Formula	Space group	Case	Theory	Remark	Result	observed
CsCl-type RhIn	-	-	HISS	-	density of states within about 0.4 eV of the Fermi level 0.366 states/eV per atom	-
Ti2Ni2AlBi	I-42d, tetragonal	-	MACE-MPA-0 (machine-learned potential)	-	shear modulus (Hill average) 50.89 GPa; Young's modulus (Hill average) 132.0 GPa; elastic constant C11 175.9 GPa; elastic constant C12 80.85 GPa; elastic constant C13 71.48 GPa; elastic constant C33 175.2 GPa	-
RbYIn2Cl6	R3, rhombohedral	Br-on-Cl substitution (BrCl) (site 2 of 2), 1 in 24	DFT-HSE06	-	calculated widest gap near the Fermi level 4.282 eV; calculated gap between filled and empty levels 4.282 eV	-
CsRbTe	P4/nmm	Se substituting for Te, 1 in 8	PET-OMat-S (machine-learned potential)	-	substitution energy -0.06 eV	-
Ti2RhNiSb2 (11-20) surface	R3m, rhombohedral	10.5 Å film	DFT-r2SCAN	-	net magnetic moment 0.10 μB per atom	-
HfS	I41md	(110) surface, 11.9 Å film	BEEF-vdW	-	calculated band gap 0.00 eV	-
CaRuO4	I41, tetragonal	neutral Ca self-interstitial (Ca_{i}), 24-atom cell, from the pure elements	AM05	doubtful: it includes the strain energy of another functional's geometry	formation energy -3.26 eV	-
Ca3PbGe2O8	C2	-	SevenNet-0 (machine-learned potential)	-	shear modulus (Hill average) 32.40 GPa; Young's modulus (Hill average) 86.38 GPa; highest zone-centre vibration of the computed cell 708.6 cm⁻¹; Poisson's ratio (Hill average) 0.333; longitudinal speed of sound in a polycrystal 5.225 km/s; transverse speed of sound in a polycrystal 2.614 km/s	-
Y2Mn3NiSi4	P-4m2	-	PBEsol+DMFT	-	calculated band gap 0.00 eV	-
NbIr2Cu (100) surface	I4/mmm, tetragonal	7.9 Å film	vdW-DF3-opt1	-	density of states within about 0.2 eV of the Fermi level 0.892 states/eV per atom	-
HfTiCu	P4/mmm, tetragonal	-	DFT-PBEsol	-	density of states within about 0.2 eV of the Fermi level 0.571 states/eV per atom; shear modulus (Hill average) 57.91 GPa; Young's modulus (Hill average) 151.6 GPa; elastic constant C11 210.5 GPa; elastic constant C12 79.05 GPa; elastic constant C13 110.6 GPa	-
Fe15Co	Pm-3m, cubic	neutral Fe monovacancy (VFe) (site 3 of 4), 32-atom cell, Co-rich	DFT-r2SCAN	doubtful: it includes the strain energy of another functional's geometry	formation energy 1.93 eV	-
BaZrSn2O7	C2	-	SG4	-	volume 16.1 Å³ per atom	-
magnesium aluminate spinel	-	Zn-on-Al substitution (ZnAl), 1 in 16	DFT-PBEsol	-	net spin moment of the cell 1 μB; largest spin moment on one atom 0.151 μB	-
juangodoyite Na2CuC2O6	-	Hg-on-Na substitution (HgNa), 1 in 8	r2SCAN+rVV10	-	net spin moment of the cell 3 μB; largest spin moment on one atom 0.633 μB	-
Pt3PdNi7	P1, triclinic	-	DFT-r2SCAN	-	lattice constant a 4.478 Å; lattice constant b 5.782 Å; lattice constant c 5.849 Å	-
GaAl4AsSb4	R3m, rhombohedral	Te-on-Sb substitution (TeSb) (site 3 of 4), 1 in 28	DFT-PBEsol	doubtful	substitution energy -0.20 eV	-
LiYbPb	P-6m2	(11-20) surface, 9.7 Å film	DFT-r2SCAN	doubtful	density of states within about 0.2 eV of the Fermi level 4.848 states/eV per atom	-
Ba2CaMgCd2P2As2	Cm, monoclinic	-	MS0	-	hole mass (harmonic mean over directions) 0.344 m_e; energy of mixing from BaCaCdPAs and BaMgCdPAs in the Cmc21 structure 0.071 meV/atom	-
Mg2TiIr5B2	P4/mbm, tetragonal	Zr-on-Ti substitution (ZrTi), 1 in 4	PET-MAD-S 1.6 (machine-learned potential)	-	substitution energy 0.63 eV	-
Ti3MoCu2	P4/mmm, tetragonal	-	EAM (force field)	doubtful: it relaxed to a cell whose proportions differ from the given one's by over 8%	volume 15.4 Å³ per atom	-
scheelite-type yttrium orthovanadate	-	Bi-on-Y substitution (Bi_{Y}), 12.5% Bi	DFT-HSE06	-	calculated widest gap near the Fermi level 3.995 eV; calculated gap between filled and empty levels 3.995 eV	undoped YVO4 (I41/amd): optical gap = 4.0 eV (approximate absorption edge)
CaPb2Te3	Immm	-	DFT-HSE06	-	volume 34.1 Å³ per atom	-
ZrVO4F	C2/m	neutral F vacancy, 28-atom cell	r2SCAN+rVV10	-	net spin moment of the cell 1 μB; largest spin moment on one atom 0.321 μB	-